First-principles data

When an O atom (in a molecule with no bond to the surface; bonded to C; accepting an H bond from O) of intact adsorbed tBuCOOH on α-cristobalite SiO2(101) slab terminated by 2.4 Me3SiO and 2.4 OH groups per nm² of surface (coverage = 0.61/nm2) is calculated with PBEsol ΔSCF on r2SCAN+rVV10 geometries (remark: its lab check passed, but had no case like this; one of several forms of this termination; at best metastable, as a reacted form is lower), the O 1s BE (vs. E_vac of the adsorbate-free surface, one-point calibration to experiment) is 536.96 eV and the O 1s BE shift from the substrate signal is -0.26 eV.
We ran HSE06 ΔSCF on r2SCAN+rVV10 geometries on an O atom (in a molecule with no bond to the surface; bonded to C; accepting an H bond from N) of intact adsorbed acetic acid on amorphous Si3N4 with areal densities of 4.3 × 10¹⁴ NH2/cm² and 4.3 × 10¹⁴ NH/cm² (coverage = 0.86/nm2) (remark: its lab check passed, but had no case like this; one small patch, and a learned potential made the glass; the surface is metastable, as it has a lower form) and found that its O 1s BE (vs. E_vac of the adsorbate-free surface, one-point calibration to experiment) is 535.91 eV.
We ran r2SCAN ΔSCF on r2SCAN+rVV10 geometries on an O atom (in C6H15O3Ti; bonded to C and Ti) of the adsorbed product of the step O-Ti(OiPr)3* + H2O → O-Ti(OH)(OiPr)2* + iPrOH (earlier: Ti(OiPr)4 binds at O-H and loses OiPr as iPrOH) on amorphous InGaZnO4 surface at a coverage of 6.9 OH per nm² (coverage = 0.86/nm2) (remark: its lab check passed, but had no case like this; one small patch, and a learned potential made the glass; the surface is metastable, as it has a lower form; the product may have lower forms) and found that its O 1s BE (vs. E_vac of the adsorbate-free surface, one-point calibration to experiment) is 535.90 eV, its O 1s BE shift from the substrate signal is 1.35 eV, its initial-state term of ΔE_B(O 1s) relative to the substrate line is 0.58 eV and its O 1s XPS shift due to final-state effects, measured from the substrate's own peak is 0.77 eV.
We ran HSE06 ΔSCF on r2SCAN+rVV10 geometries on an O atom (in C5O5W; bonded to C; O-C 1.15 Å) of the adsorbed product of the step W(CO)6 → W(CO)5* + CO on hydroxylated monoclinic HfO2(-111), with 2.3 terminal OH and 2.3 bridging OH per nm² (coverage 0.76 per nm²) (remark: its lab check passed, but had no case like this; the product may have lower forms) and found that its O 1s BE (vs. E_vac of the adsorbate-free surface, one-point calibration to experiment) is 537.61 eV and its O 1s BE shift from the substrate signal is 2.41 eV.
We ran PBEsol ΔSCF on r2SCAN+rVV10 geometries on a surface O atom (bonded to H and Zn, and to Sn of the adsorbate; donating an H bond to O; 0.6 Å above the adsorbate-free surface's top heavy atom) beside the adsorbed product of the step O-SnCl3* + H2O → O-SnCl2(OH)* + HCl (earlier: SnCl4 binds at O-H and loses Cl as HCl) on hydroxylated wurtzite ZnO(0001) (5.6 bridging OH/nm²) (coverage = 0.92/nm2) (remark: its lab check passed, but had no case like this; the slab has an unscreened polarization field; the slab's own field lowers the top's lines by roughly 0.2 eV against the substrate's; the product may have lower forms) and found that its O 1s BE (vs. E_vac of the adsorbate-free surface, one-point calibration to experiment) is 534.45 eV and its O 1s BE shift from the substrate signal is 0.93 eV.
When an O atom (in C9H9O3Ru; bonded to C; O-C 1.14 Å) of the adsorbed product of the step Ru(dmbd)(CO)3 → C9H9O3Ru* + H* (Ru(dmbd)(CO)3 dissociates at a C-H bond of one of the diene's methyls; dmbd = 2,3-dimethylbutadiene) on Pt(111), with a quarter layer of O in fcc hollows (2×2) (coverage 0.94 per nm²) is calculated with RPBE ΔSCF on r2SCAN+rVV10 geometries (remark: its lab check passed, but had no case like this; the program warned about the relaxation's electronic state; the product may have lower forms), the BE(O 1s) relative to the Fermi edge with single-line experimental calibration is 532.58 eV.
We ran PBEsol ΔSCF on r2SCAN+rVV10 geometries on a surface O atom (bonded to 2 Ti, and to Si of the adsorbate; 0.2 Å above the adsorbate-free surface's top heavy atom) beside reacted SiH2I2 (split into H2ISi (on O and Ti) and I (on Ti)) on bare anatase TiO2(101) (coverage 0.86 per nm²) (remark: its lab check passed, but had no case like this; other products may be lower) and found that its O 1s BE (vs. E_vac of the adsorbate-free surface, one-point calibration to experiment) is 536.65 eV and its O 1s BE shift from the substrate signal is 0.99 eV.
We ran HSE06 ΔSCF on r2SCAN+rVV10 geometries on a surface O atom (bonded to 5 La; 3.4 Å below the adsorbate-free surface's top heavy atom) beside the adsorbed product of the step O-H* + O-AlMe2* → (O)2AlMe* + CH4 (earlier: AlMe3 monomer binds at O-H and loses Me as CH4) on (0001)-oriented hexagonal La2O3 with a hydroxylated surface carrying 10.0 OH sites per nm² (coverage = 0.83/nm2) (remark: its lab check passed, but had no case like this; one of several forms of this termination; the surface is metastable, as it has a lower form; the product may have lower forms; a little less sure, as it converged slowly) and found that its O 1s BE (vs. E_vac of the adsorbate-free surface, one-point calibration to experiment) is 531.53 eV.
We ran HSE06 ΔSCF on r2SCAN+rVV10 geometries on a surface O atom (bonded to Zr, and to Ta of the adsorbate; 0.1 Å below the adsorbate-free surface's top heavy atom) beside intact adsorbed TaCl5 on hydroxyl-covered monoclinic ZrO2(-111) with a bridging OH density of 4.5 × 10¹⁴ cm⁻² (coverage = 0.75/nm2) (remark: its lab check passed, but had no case like this; a bond of the surface opens) and found that its O 1s BE (vs. E_vac of the adsorbate-free surface, one-point calibration to experiment) is 535.01 eV and its O 1s BE shift from the substrate signal is 0.38 eV.